Calculated properties

We ran ωB97M-V/SMD//B3LYP-D4 with no outer waters on [WF$_3$(OH)(H$_2$O)$_2$] in aqueous solution (octahedral, triplet) and found that its q$_{IAO}$(W) is 1.87 e, its ⟨q$_{IAO}$⟩ of the F ligands is -0.61 e, its ⟨q$_{IAO}$⟩ of the H₂O ligands is 0.19 e, its net IAO charge on coordinated hydroxide is -0.40 e, its q$_{IAO}$(most positive H) is 0.447 e and its W spin population is 1.82. When H2 adsorbed on Si-terminated IrSi(011) (axes b < a < c) precovered with 8.9 Cl per nm² (1.57 nm² cell) is calculated with r2SCAN+rVV10//rev-vdW-DF2 (remark: the same calculation in rev-vdW-DF2 missed its lab check on clean surfaces; it binds differently on the clean surface), the change in adsorbate binding energy from the clean surface (positive = weakened, negative = strengthened) is -0.19 eV. We ran PBEsol on HSE06 geometries on the Ta$_\text{Hf}$–V$_\text{O}$ center in hafnium zirconate (HfZrO$_4$) in Pc, #7 (polar orthorhombic phase, Hf and Zr in alternate (001) planes, charge -2, spin 1/2, on the O site with 1 Hf and 2 Zr at a mean 2.11 Å, about C1 symmetry, nucleus: Ta with 5 O at 2.04 to 2.38 Å and 1 Zr at 2.83 Å, part of the defect and with the most spin) and found that its net unpaired spin inside the atomic Voronoi polyhedron is 0.507 electrons. When randomly placed Ag atoms on Ru sites in Ru in P63/mmc (12.0 per 100 lattice sites) is calculated with PBEsol, the density is 12.5 g/cc and the (V − V$_{perfect}$)/V$_{perfect}$ at equal number of lattice sites (uncertainty ≥ 0.5 pp) is 2.6 %. We ran optB86b-vdW on the AbBcBbA BcCaCcB to AbBcBbA CaAbAaC sliding transition of a parallel MoSi$_2$N$_4$ bilayer (at -2% biaxial strain, sites lettered from the bottom, anions in capitals) (remark: the same calculation in r2SCAN+rVV10 missed its lab check) and found that its width of a shear stacking boundary according to the Frenkel-Kontorova model is 7.88 nm. When monoclinic HfO$_2$ (P21/c) alloyed with Al and Mo at 6.25% and 3.12% of the metal sites, respectively (stress-free, one quasi-random Hf29Al2MoO64 cell) is calculated with r2SCAN+rVV10, the effective coordination number of oxygen is 3.3 and the mean bond length around O is 2.100 Å. When N-on-O substitutional defect near the amorphous SiO$_2$/amorphous InGaZnO$_4$ heterointerface (6.5 Å into the amorphous InGaZnO4 from interface 1, at a site bonded to 1 Ga + 1 In + 1 Zn) is calculated with r2SCAN (remark: one site in one model; includes a wider rearrangement of the stack; a lower state of another sort isn't counted; not converged with the cell's size; an unsure charge correction; the same calculation in HSE06 missed its lab check), the effective correlation energy U for defect charge q = +4 is 0.63 eV. We ran r2SCAN on bulk BAs (F-43m) in which C substitutes for 3.12% of the As (N_C = 1.1×10²¹ cm⁻³) (periodic array of neutral dopants, at the undoped r2SCAN lattice) (remark: the same calculation in HSE06 missed its lab check) and found that its rigid-band optical mass change on switching on spin-orbit coupling (undoped host at the same hole concentration) is 10 %. When a Ga atom (bonded to 4 O; 3.11 Å from the defect) at an O vacancy holding one H (charge -1; as H on metal; the missing O was bonded to 4 Zn; nearest metals Zn at 1.8 Å, Zn at 1.8 Å, Zn at 2.0 Å, Zn at 2.2 Å and Ga at 3.1 Å) in a-Ga-Zn-O (cation ratio Ga:Zn = 1:2) is calculated with HSE06 on r2SCAN geometries (remark: such values missed their lab check; a learned potential made the glass; it may ionize in a larger cell; metals trap two of the electrons, and in HSE06 such forms are almost never as stable as charge +1), the ⁷¹Ga C_Q is 11.4 MHz. We ran HSE06 on the point defect Mn$_\text{i}$ in zinc(II) selenide (ZnSe) (remark: a lower state may be missing; less sure for a partly filled d or f shell; the host's gap may be too narrow; this method missed its lab check) and found that its double donor level (+1/+2) above E$_v$ is 2.02 eV and its double donor level (+1/+2) below E$_c$ is 0.40 eV. When SiMe3Cl adsorbed on bare Ge(111), with adatoms and rest atoms (2×2) (coverage 0.60 per nm², intact) is calculated with r2SCAN+rVV10, the energy cost of deforming the surface to its adsorbed geometry is 0.00 eV, the adsorbate deformation energy is 0.00 eV, the interaction energy (E$_{int}$) of the distorted fragments, adsorbate and surface is -0.45 eV and the adsorption energy contribution from nonlocal vdW correlation is -0.31 eV. When an N atom (bonded to 2 C and Hf, and to Hf of the surface; N-C 1.47 Å, N-Hf 2.28 Å, N-surface Hf 2.29 Å) of intact adsorbed HfCp(NMe2)3 on clean m-HfO$_2$($\bar{1}$11) (coverage 0.76 per nm²) is calculated with PBEsol ΔSCF on r2SCAN+rVV10 geometries (remark: not checked against measurements), the N 1s binding-energy shift relative to gas-phase HfCp(NMe2)3 (N bonded to 2 C and Hf), averaged over 3 atoms of this kind is 0.03 eV. When a ferroelectric o-phase (Pca21) Hf$_{0.5}$Zr$_{0.5}$O$_2$ (001) layer between two grounded W (110) contacts (8 cation planes thick, ordered alloy, bcc W strained to fit the film, abrupt single-domain model, polarization counted from cubic fluorite, with 1/2 O removed and 1/2 F added for each outermost cation at its top interface, polarized toward the top interface) is calculated with LDA on r2SCAN+rVV10 geometries (remark: not checked against measurements), the change in the top electron barrier on going from the stoichiometric to the off-stoichiometric interface is -0.13 eV. We ran B2GP-PLYP-D3(BJ)//ωB97X-D3(BJ) on the gas-phase dissociative ionization e⁻ + MgCp2(NH3) → MgCp2 + NH3⁺ + 2 e⁻ (remark: not checked against measurements) and found that its thermodynamic threshold energy at 0 K is 10.40 eV. When wurtzite-type GaN with magnesium substituted on 8.33% and silicon on 8.33% of the cation sites ((0001) film at 0% biaxial strain, one quasi-random Ga40Mg4Si4N48 cell, lowest unconstrained path found for polarization reversal in 48 formula units) is calculated with PBEsol (remark: not checked against measurements), the switching barrier E$_b$ is 101.1 meV per formula unit. When a single Al adatom at a close-packed step of fcc Co(100) is calculated with RPBE, the energy at the lower step edge relative to the terrace is -0.491 eV.